Simulation summary

[r2SCAN+rVV10 on rescaled r2SCAN geometries] Al [Fm3̄m, No. 225], Ar in an interstitial position (Arᵢ), Ar on the Al site with that Al pushed off-site, p(Ar) = 1 bar, provided no compound forms (remark: not checked against measurements; the small cell strains the interstitial, raising its energy): log10 of the argon solubility (atoms per host atom) at 100 °C = -117.7, log10 of the argon solubility (atoms per host atom) at 400 °C = -67.7, log10 of the argon solubility (atoms per host atom) at 800 °C = -44.4